DFT results

α-cristobalite SiO2(101) with 4.9 single silanols per nm², band of the bend of OH bonded to Ga and Si (one mode per cell) at the reacting site after the step Ga-O-H* + HfCl4 → Ga-O-HfCl3* + HCl (earlier: GaMe3 binds at O-H and loses Me as CH4, then H2O replaces the grafted group's Me with OH, releasing CH4 (twice)), 1.6 nm² cell; r2SCAN+rVV10 (remark: such values missed their lab check in r2SCAN+rVV10; the product may have lower forms); harmonic wavenumber 1030 cm-1
clean (0001) facet of hexagonal La₂O₃, band of the antisymmetric La-O stretch of O bonded to three La and Mo (mixed with the La-O stretch of O bonded to La and Mo; 2 modes per cell) at the reacting site after the step MoO2Cl2 → MoO2Cl* + Cl*, A_cell = 1.2 nm²; rev-vdW-DF2 (remark: such values missed their lab check in r2SCAN+rVV10; the product may have lower forms; less sure, as it couples to atoms that were held); harmonic wavenumber (intensity-weighted mean) 479 cm-1
wurtzite aluminum nitride (P6₃mc, No. 186), B-C pair (B_Al–C_N), charge -1, Cs symmetry, local vibrational mode: the only one, shared by the defect's B and C; RPBE at r2SCAN's lattice (remark: may lie within the host's longitudinal optical band); harmonic wavenumber 925 cm-1
amorphous InGaZnO4 with 6.9 OH per nm², band of the O-H stretch of hydrogen-bonded OH bonded to Hf and In (one mode per cell) at the reacting site before the step O-H* + O-HfCl3* → (O)2HfCl2* + HCl (earlier: HfCl4 binds at O-H and loses Cl as HCl), 1.2 nm² cell; r2SCAN+rVV10 (remark: such values missed their lab check in r2SCAN+rVV10; one small patch, and a learned potential made the glass); harmonic wavenumber 3003 cm-1; harmonic wavenumber with D in place of H 2190 cm-1
3C-gallium(III) phosphide, Si-Si pair (Si_Ga–Si_Ga), charge 0, Cs symmetry, local vibrational mode: the 3rd highest of 6; PBEsol at r2SCAN's lattice (remark: the structure may be metastable in r2SCAN); harmonic wavenumber (64-site cell, one k-point) 460 cm-1
pristine Rh(111) slab, band of the Rh-C stretch of CH3 bonded to Al and Rh (one mode per cell) at the reacting site after the step AlMe3 → AlMe2* + Me*, A_cell = 1.0 nm²; rev-vdW-DF2 (remark: such values missed their lab check in r2SCAN+rVV10; the product may have lower forms); harmonic wavenumber 416 cm-1
NH₂/NH-terminated β-Si₃N₄(0001) (6.0 NH₂ nm⁻², 6.0 NH nm⁻²), band of the antisymmetric C-H stretch of CH3 bonded to N (the higher in wavenumber of 2 such; 2 modes per cell) at the reacting site after the step N-Hf(NH2)(NMe2)2* + NH3 → N-Hf(NH2)2(NMe2)* + HNMe2 (earlier: Hf(NMe2)4 binds at N-H and loses NMe2 as HNMe2, then NH3 replaces the grafted group's NMe2 with NH2, releasing HNMe2), A_cell = 1.5 nm²; r2SCAN+rVV10 (remark: such values missed their lab check in r2SCAN+rVV10; the product may have lower forms); harmonic wavenumber (intensity-weighted mean) 3065 cm-1; anharmonic wavenumber (Morse estimate) 2926 cm-1; harmonic wavenumber with D in place of H 2264 cm-1
pristine Mo(110) slab, band of the Ti-Cl stretch of Cl bonded to Mo and Ti (one mode per cell) at the reacting site after the step TiCl2* → TiCl* + Cl* (earlier: TiCl4 dissociates at its bond to Cl, then the fragment gives Cl to the face), A_cell = 1.1 nm²; rev-vdW-DF2 (remark: such values missed their lab check in r2SCAN+rVV10; the product may have lower forms); harmonic wavenumber 324 cm-1
MgO (Fm-3m), N on O's site next to Sc on Mg's site, charge 0, C4v symmetry, local vibrational mode: the only one, mainly a stretch of Sc-N; DFT-r2SCAN (remark: its lab check passed, but had no case like this); harmonic wavenumber 753 cm-1; harmonic wavenumber (¹⁵N in place of ¹⁴N at the defect's N) 737 cm-1
2H-tungsten diselenide, substitutional P on the Se site, 2H polytype, at the measured lattice, charge -1, C3v symmetry, local vibrational mode: the highest of 2; DFT-HSE06; harmonic wavenumber 393 cm-1
TiN(111), with a full layer of O in the places of the next N, and H on one O in three, band of the antisymmetric Ti-O stretch of OH bonded to three Ti (mixed with the antisymmetric Ti-O stretch of O bonded to Mo and three Ti; 5 modes per cell) at the reacting site after the step O-H* + MoO2Cl2 → O-MoO2Cl* + HCl, 0.9 nm² cell; DFT-PBEsol (remark: such values missed their lab check in r2SCAN+rVV10; an idealized termination; the product may have lower forms; less sure, as it couples to atoms that were held); harmonic wavenumber (intensity-weighted mean) 352 cm-1
ZB gallium(III) arsenide, B-Zn pair (B_Ga–Zn_Ga), charge -1, Cs symmetry, local vibrational mode: the highest of 3; HSE06 at r2SCAN's lattice; harmonic wavenumber (64-site cell, one k-point) 549 cm-1
bare W(110), band of the skeletal bend at C bonded to two C, N and two W (mixed with the skeletal bend at CH bonded to two C and two W; skeletal bend at CH bonded to two C and W; the highest in wavenumber of 3 such; one mode per cell) at the reacting site after the step aniline → NHPh* + H* (aniline dissociates at a bond to H), 1.1 nm² cell; rev-vdW-DF2 (remark: such values missed their lab check in r2SCAN+rVV10; the product may have lower forms); harmonic wavenumber 486 cm-1
hydroxylated (001) surface of monoclinic HfO₂ with 7.6 bridging OH groups per nm², band of the O-H stretch of weakly hydrogen-bonded OH bonded to two Hf (the higher in wavenumber of 2 such; one mode per cell) at the reacting site after the step O-H* + (O)2HfCl2* → (O)3HfCl* + HCl (earlier: HfCl4 binds at O-H and loses Cl as HCl, then the grafted group loses Cl as HCl to another O-H; one surface proton had also moved), A_cell = 1.1 nm²; r2SCAN+rVV10 (remark: such values missed their lab check in r2SCAN+rVV10; the product may have lower forms); harmonic wavenumber 3722 cm-1; harmonic wavenumber with D in place of H 2710 cm-1
2H-MoS2 (P63/mmc), N on S's site next to N on S's site, 2H polytype, at the measured lattice, charge 0, D3h symmetry, local vibrational mode: the 4th highest of 4, mostly of atoms other than the defect's N and N, in a phonon gap; DFT-r2SCAN (remark: its lab check passed, but had no case like this; the structure may be metastable in r2SCAN); harmonic wavenumber 263 cm-1; harmonic wavenumber (¹⁵N in place of ¹⁴N at both of the defect's N) 262 cm-1
hydroxyl-covered (0001) face of alpha-Al₂O₃ with 15.3 bridged OH groups/nm², band of the O-H stretch of hydrogen-bonded OH bonded to two Al and Hf (2 modes per cell) at the reacting site after the step O-H* + HfBr4 → O-HfBr3* + HBr, A_cell = 1.4 nm²; rev-vdW-DF2 (remark: such values missed their lab check in r2SCAN+rVV10; the product may have lower forms); harmonic wavenumber (intensity-weighted mean) 3196 cm-1
α-stannous oxide, K-H pair (K_Sn–Hᵢ), charge 0, C1 but nearly Cs symmetry, local vibrational mode: the 2nd highest of 3, a bend or wag of H across its bond to O; HSE06 at r2SCAN's lattice (remark: the structure may be metastable in r2SCAN); harmonic wavenumber 1034 cm-1
bare InP(110), gain peak (mostly the antisymmetric C-H stretch of CH3 bonded to N; the lower in wavenumber of 2 such) in the infrared difference spectrum (after less before, reacting groups only, field normal to the surface, 20 cm-1 line width) of the step SiMe3(NMe2) → SiMe3* + NMe2*, 1.5 nm² cell; r2SCAN+rVV10 (remark: the product may have lower forms); harmonic wavenumber 2934 cm-1
cubic zinc sulphide, substitutional P on the S site, charge +3, C1 symmetry, local vibrational mode: the 2nd highest of 4 found about its light atoms, mainly a stretch of S-P; HSE06 at r2SCAN's lattice (remark: the defect has a further local mode, which wasn't calculated; the cell may be too small); harmonic wavenumber (64-site cell, one k-point) 437 cm-1
H-terminated Si(111) (apart from the reaction site), band of the Si-Cl stretch of Cl bonded to Si (one mode per cell) at the reacting site after the step SiHCl3(g) → SiHCl2* + Cl* (at two neighbouring top atoms (bare Si and bare Si)), A_cell = 1.2 nm²; rev-vdW-DF2 (remark: the product may have lower forms); harmonic wavenumber 495 cm-1
rutile TiO2 (P42/mnm), Al on Ti's site next to interstitial H, charge 0, C1 symmetry, local vibrational mode: the 2nd highest of 2, a bend or wag of H across its bond to O; RPBE at r2SCAN's lattice (remark: the perfect host has unstable modes in r2SCAN); harmonic wavenumber 1037 cm-1
CuAu-I ordered In₀.₅Ga₀.₅As, Si-vacancy pair (Si_In–V_In), In and Ga in alternate (001) planes (the real alloy is mostly random), charge -2, Cs symmetry, local vibrational mode: the 2nd highest of 3; RPBE at r2SCAN's lattice; harmonic wavenumber (64-site cell, one k-point) 343 cm-1
cubic yttria, Al-N pair (Al_Y–N_O), charge +2, C1 symmetry, local vibrational mode: the 2nd highest of 5, shared by the defect's Al and N; DFT-r2SCAN (remark: its lab check passed, but had no case like this); harmonic wavenumber 725 cm-1; harmonic wavenumber (¹⁵N in place of ¹⁴N at the defect's N) 720 cm-1; harmonic wavenumber (¹⁸O in place of ¹⁶O at an O 1.78 Å from the defect's Al) 715 cm-1
tungstenite (tungsten disulphide) (P6₃/mmc, No. 194), N-N pair (N_S–N_S), 2H polytype, at the measured lattice, charge 0, Cs symmetry, local vibrational mode: the highest of 8, shared by the defect's N and N; DFT-r2SCAN; harmonic wavenumber 629 cm-1; harmonic wavenumber (¹⁵N in place of ¹⁴N at both of the defect's N) 609 cm-1